formula & space group & system & functional & remark & result \\
\hline
CaPdSnGe & R3m & - & PBEsol & - & formation energy -0.5 eV/atom \\
CrIr & P4/mmm & - & GAM & doubtful: a missing or small moment may come from starting with too little spin, or none & elastic constant C13 195.5 GPa; elastic constant C33 461.7 GPa; elastic constant C44 264.7 GPa \\
La$_{3}$Cu$_{2}$Zn$_{4}$ & C2/m & - & PET-MAD-S 1.6 (machine-learned potential) & - & volume 22 Å³/atom \\
SmIr$_{3}$B & Pm-3m & under biaxial strain of +0.75% in the (001) plane & TM & - & density of states within about 0.2 eV of the Fermi level 1.686 states/eV per atom; spin polarisation near the Fermi level 68.70 %; largest spin moment on one atom 5.084 μB \\
Bi$_{4}$As$_{2}$Se$_{3}$ & P-3m1 & uniaxial [1-100] strain of +1.5% & r2SCANh & - & computed band gap 0.9 eV \\
Mg2Pb2S3Se & Cmm2 & - & MACE-MPA-0 (machine-learned potential) & - & lowest optical phonon at the zone centre (negative if imaginary) 36.16 cm⁻¹ \\
In$_{3}$Ga$_{3}$Se$_{4}$Te$_{2}$ & - & 2D sheet & PBEsol+D3(BJ) & doubtful & electron affinity 4.1 eV \\
SnS$_{2}$ & R-3m & - & rev-vdW-DF2 & - & electron effective mass 0.43 m_e \\
fluorite-type SnO$_{2}$ & - & - & r2SCAN & - & energy relative to the Fd-3m structure 7.86 meV/atom \\
La2Fe2CoPtB4 & C222 & +1.5% uniaxial strain along [001], other dimensions held & PBEsol & - & density of states within about 0.2 eV of the Fermi level 0.493 states/eV per atom; energy relative to the unstrained cell 3.103 meV/atom; uniaxial stress, positive in tension 4.816 GPa \\
Ag$_{2}$TiGaO$_{4}$ & C2/m & - & PBEsol+DMFT & - & largest lasting moment of a d shell in the paramagnet 0.302 μB; largest instantaneous moment of a d shell 1.313 μB; mass enhancement of the quasiparticles 1.404 \\
Ti$_{2}$BiSb$_{3}$ & Fmm2 & - & MS1 & - & computed band gap 0.0 eV \\
Fe$_{8}$Au & Immm & alternating spin-up and spin-down (001) planes & HSE06 & - & computed band gap 0.0 eV \\
Mg4Au3In & R-3m & - & BLYP & - & formation energy -0.5 eV/atom \\
RbZnCoH$_{6}$ & P312 & - & PBEsol & - & bulk modulus 40 GPa \\
CoNi$_{5}$Si$_{3}$ & I-4m2 & - & HSE12s & - & computed band gap 0.0 eV \\
MgZn$_{5}$Se$_{2}$Te$_{4}$ & P3m1 & uniaxial [1-100] strain of +1.5% & HSE06 & - & lattice constant a 4.307 Å; lattice constant c 21.05 Å; density 5.059 g/cm³; mean distance to the nearest neighbour 2.586 Å; shortest distance from Te to its first shell of neighbours 2.637 Å; longest distance from Te to its first shell of neighbours 2.795 Å \\
Ru$_{4}$Cu & I4/m & [100], [001] shear strain component = +1.8% & LDA & - & density of states within about 0.2 eV of the Fermi level 1.274 states/eV per atom \\
NaAlW2O8 & P-3m1 & - & MACE-MPA-0 (machine-learned potential) & - & shear modulus (Hill average) 19.68 GPa; Young's modulus (Hill average) 51.95 GPa; elastic constant C11 147.0 GPa; elastic constant C12 66.17 GPa; elastic constant C13 21.61 GPa; elastic constant C33 37.66 GPa \\
P$_{4}$SO$_{7}$ & P-1 & - & rev-vdW-DF2 & - & volume 15 Å³/atom \\
Sr$_{2}$ErPt$_{4}$Si$_{3}$ & P-4m2 & under biaxial strain of -2% in the (001) plane & PBEsol & doubtful & density of states within about 0.2 eV of the Fermi level 0.968 states/eV per atom; spin polarisation near the Fermi level -52.19 %; energy relative to the unstrained cell -18.77 meV/atom \\
Ag5F4I & I4/m & - & PET-MAD-S 1.6 (machine-learned potential) & without LO-TO splitting & highest zone-center phonon 305 cm-1 \\
V2Al & Cmcm & - & r2SCAN & - & refractive index at 589 nm 3.386; refractive index at 193 nm 1.710; extinction coefficient at 193 nm 2.095 \\
Ca4NiCo3 & Pmm2 & - & PET-OMat-S (machine-learned potential) & - & volume 22 Å³/atom \\
rhombohedral BiFeO$_{3}$ & - & under biaxial strain of -2% in the (11-20) plane & HSE06 & - & computed band gap 3.4 eV \\
Ca2Sn4BiSb3 & Pm & at 2 GPa & PBEsol & doubtful & density of states within about 0.2 eV of the Fermi level 0.380 states/eV per atom \\
Hf$_{2}$TeSe$_{6}$ & P-31m & - & evGW0@r2SCAN & - & computed smallest direct gap 2.315 eV \\
Mg$_{2}$Mn$_{2}$S$_{3}$Te & R3m & - & PBEsol & - & largest spin moment on one atom 4.329 μB \\
Co2NiCu & P4mm & - & PBEsol & - & lattice constant a 2.468 Å; lattice constant c 6.959 Å; density 9.403 g/cm³; mean distance to the nearest neighbour 2.431 Å \\
C$_{3}$HClTe$_{3}$ & P2$_{1}$/c & - & rVV10 & - & computed smallest direct gap 1.019 eV \\
Ca$_{4}$SiGeO$_{8}$ & Cmmm & - & rigid-ion Morse (force field) & - & volume 11 Å³/atom \\
Ru$_{2}$IrO$_{6}$ & P-3m1 & - & MACE-MPA-0 (machine-learned potential) & - & bulk modulus 315 GPa \\